r2SCAN meta-GGA gives Ce on the Ti site (Ce_{Ti}) in tausonite (SrTiO3) a Bader charge of the Ce atom (defect charge 0) of 2.30 e.